Calculated properties

r2SCAN run on InRuCo2C (space group Cmmm, No. 65) finished: N(E) within ~0.4 eV of EF = 0.485 states/eV per atom, spin polarisation near the Fermi level = -20.58 %, largest on-site spin moment = 1.021 Bohr magnetons
r2SCAN+SOC run on Ta3Mo (space group P-1, No. 2) finished: N(E) within ~0.4 eV of EF = 1.006 states/eV per atom
MVS run on fluorite-type plutonium(II) hydride, neutral C interstitial, supercell size: 24 atoms (remark: not the ground state) finished: N(E) within ~0.4 eV of EF = 0.814 states/eV per atom, spin polarisation near the Fermi level = 75.18 %, total spin magnetic moment of the cell = 38.19 Bohr magnetons, largest on-site spin moment = 4.883 Bohr magnetons
OFR2 run on Fe3Pd4Ni2 (space group C2/m, No. 12) finished: N(E) within ~0.4 eV of EF = 0.817 states/eV per atom, spin polarisation near the Fermi level = -63.46 %, largest on-site spin moment = 3.195 Bohr magnetons
PBEsol run on Sc4AsSbBi2 (space group P2/m, No. 10), Sn-for-Sb substitution, 1 out of 4 finished: N(E) within ~0.4 eV of EF = 0.288 states/eV per atom
HSE06 run on YSc2S3 (space group P-3m1, No. 164), neutral vacant Y site, supercell size: 24 atoms finished: N(E) within ~0.4 eV of EF = 0.365 states/eV per atom
r2SCAN run on CoPd3Si4 (space group Pm, No. 6), Ga-for-Si substitution (site 4 of 4), 1 out of 16 finished: N(E) within ~0.4 eV of EF = 0.231 states/eV per atom
HSE12s run on MgLaPt (space group P31m, No. 157), neutral N interstitial, supercell size: 27 atoms finished: N(E) within ~0.4 eV of EF = 0.554 states/eV per atom
PBEsol run on MgCdSTe (space group P4/mmm, No. 123) finished: N(E) within ~0.4 eV of EF = 0.133 states/eV per atom
PBEsol run on CaLa3In12 (space group P4/mmm), neutral La vacancy (site 1 of 2), 32-atom cell finished: N(E) within ~0.4 eV of EF = 0.544 states/eV per atom
r2SCAN run on calcium nickel nitride (space group P4_2/mmc, No. 131), Mg-for-Ni substitution, 1 out of 8 finished: N(E) within ~0.4 eV of EF = 0.372 states/eV per atom, spin polarisation near the Fermi level = -21.16 %, largest on-site spin moment = 0.675 Bohr magnetons
AM05 run on TiTaGe (space group P31m, No. 157) finished: N(E) within ~0.4 eV of EF = 0.799 states/eV per atom
r2SCAN run on auricupride (AuCu3), Mn-for-Au substitution, 1 out of 8 finished: N(E) within ~0.4 eV of EF = 0.297 states/eV per atom, spin polarisation near the Fermi level = -5.07 %, total spin magnetic moment of the cell = 3.978 Bohr magnetons, largest on-site spin moment = 4.030 Bohr magnetons
SCAN run on Mg10Zn3Ga3 (space group P-62m, No. 189), neutral Zn-on-Ga antisite, supercell size: 32 atoms finished: N(E) within ~0.4 eV of EF = 0.365 states/eV per atom
r2SCAN run on Pt2PdNi9 (space group P4/mmm, No. 123), neutral vacant Ni site (site 3 of 4), supercell size: 48 atoms finished: N(E) within ~0.4 eV of EF = 1.125 states/eV per atom, spin polarisation near the Fermi level = -72.70 %, total spin magnetic moment of the cell = 33.23 Bohr magnetons, largest on-site spin moment = 0.981 Bohr magnetons
r2SCAN run on Ni6Zn2N (space group P4/mmm), Co substituting for Zn, 1 in 8 finished: N(E) within ~0.4 eV of EF = 0.689 states/eV per atom, spin polarisation near the Fermi level = -31.84 %, total spin magnetic moment of the cell = 8.881 Bohr magnetons, largest on-site spin moment = 2.217 Bohr magnetons
PBEsol run on PtPd8Sn2 (space group Immm, No. 71) finished: N(E) within ~0.4 eV of EF = 0.627 states/eV per atom, modulus of rigidity (Hill average) = 43.36 GPa, Hill Young's modulus EH = 119.9 GPa, ν_VRH = 0.383, vL (polycrystal) = 4.348 km/s, transverse wave speed cT in a polycrystalline solid = 1.895 km/s
PBEsol run on Ti3AuC (space group Pm-3m), O substituting for C, 1 in 8 finished: N(E) within ~0.4 eV of EF = 0.729 states/eV per atom
TM run on ScNi5Al4 (space group P4/mmm) finished: N(E) within ~0.4 eV of EF = 0.503 states/eV per atom
HSE06 run on ScTe2 (space group C2/m, No. 12) finished: N(E) within ~0.4 eV of EF = 0.263 states/eV per atom
PBEsol run on Ba2Au3Si (space group Pmm2, No. 25), neutral C interstitial, supercell size: 24 atoms finished: N(E) within ~0.4 eV of EF = 0.485 states/eV per atom
PBEsol run on GeSi6C (space group Amm2, No. 38), neutral vacant Si site (next to 1 C), supercell size: 64 atoms finished: N(E) within ~0.4 eV of EF = 0.168 states/eV per atom
PBEsol run on CaAg6Ga4 (space group P-6m2, No. 187), Pb-for-Ag substitution (10-fold site), 1 out of 18 finished: N(E) within ~0.4 eV of EF = 0.332 states/eV per atom
revTPSS run on Ta4CN3 (space group P-6m2, No. 187) finished: N(E) within ~0.4 eV of EF = 0.359 states/eV per atom